Computed values

rock-salt NbC [Fm-3m] by optB88-vdW (remark: without LO-TO splitting) → highest Γ-point phonon frequency 518 cm-1 [observed: zone-centre TO phonon = 17 THz (zone-centre optical mode, TO and LO not distinguished)]